Calculated properties

| Compound | Space group | Functional | in-plane (ab) hole effective mass [mₑ] | c-axis hole effective mass [mₑ] |
|---|---|---|---|---|
| Na3Li3ZnF8 | R-3m | r²SCAN | 6.7 | 14 |